Computed values

When orthorhombic Ga4PAs2Sb in Amm2 is calculated with PET-OMAD-S (machine-learned potential), the lowest optical phonon at the zone centre (negative if imaginary) is 46.37 cm⁻¹, the mean lattice thermal conductivity at 300 K is 17.87 W/(m K) and the mean lattice thermal conductivity at 300 K with a single isotope of each element is 18.18 W/(m K).